First-principles data

With MACE-MPA-0 (machine-learned potential), we obtain for MgVPBr (Pmm2, no. 25) a lowest optical phonon at the zone centre (negative if imaginary) of -75.44 cm⁻¹. With Stillinger-Weber (force field), we obtain for Hg2SSe (P3m1, no. 156) (ε_biax = -2.25% in the (0001) plane, all other strains zero) a lowest optical phonon at the zone centre (negative if imaginary) of 49.78 cm⁻¹. With MACE-MPA-0+D3(BJ) (machine-learned potential), we obtain for 3C-SiC (F-43m) (-1% biaxial strain in the (001) plane) a lowest optical phonon at the zone centre (negative if imaginary) of 769.8 cm⁻¹. Calculations on HfWO5 (Pm) with MACE-MPA-0 (machine-learned potential) yield a lowest optical phonon at the zone centre (negative if imaginary) of -99.37 cm⁻¹. Calculations on LiNbO3-type magnesium metasilicate with rigid-ion Morse (force field) yield a lowest optical phonon at the zone centre (negative if imaginary) of 200.6 cm⁻¹. Calculations on K2NiO2 (I4/mmm, no. 139) with r2SCAN meta-GGA yield a lowest optical phonon at the zone centre (negative if imaginary) of 87.82 cm⁻¹. With MACE-MPA-0 (machine-learned potential), we obtain for Li2InGaO4 (P-6m2, no. 187) a lowest optical phonon at the zone centre (negative if imaginary) of -164.1 cm⁻¹. With DFT (PBE), we obtain for BeCdZnS3 (P3m1) a lowest optical phonon at the zone centre (negative if imaginary) of 48.55 cm⁻¹, a mean electronic relative permittivity of 5.824 and a long-wavelength refractive index (mean over directions) of 2.413. With PET-MAD-S 1.6 (machine-learned potential), we obtain for Pt2Cd3Sn (R3m) a lowest optical phonon at the zone centre (negative if imaginary) of 42.04 cm⁻¹. With PET-OMat-S+D3(BJ) (machine-learned potential), we obtain for GeTi3O8 (P312) (-4.5% uniaxial strain along [0001], other dimensions held) a lowest optical phonon at the zone centre (negative if imaginary) of -66.10 cm⁻¹. With PET-OMat-S (machine-learned potential), we obtain for CuCo2Ni (P-6m2) a lowest optical phonon at the zone centre (negative if imaginary) of 87.94 cm⁻¹. With MACE-MPA-0+D3(BJ) (machine-learned potential), we obtain for Sr2HfZrO6 (Amm2, no. 38) a lowest optical phonon at the zone centre (negative if imaginary) of 18.51 cm⁻¹. With MACE-MPA-0+D3(BJ) (machine-learned potential), we obtain for Ba3Pb2O7 (I4/mmm, no. 139) a lowest optical phonon at the zone centre (negative if imaginary) of 49.77 cm⁻¹. With DFT (PBEsol), we obtain for Ge3Si (P-4m2, no. 115) (+2% [001] uniaxial strain) a lowest optical phonon at the zone centre (negative if imaginary) of 83.07 cm⁻¹. Calculations on Rb2AuCuO2 (C2/m) with SevenNet-0 (machine-learned potential) yield a lowest optical phonon at the zone centre (negative if imaginary) of 42.87 cm⁻¹. Calculations on Cu6InSn (Pmm2, no. 25) with PET-OMat-S (machine-learned potential) yield a lowest optical phonon at the zone centre (negative if imaginary) of -44.37 cm⁻¹.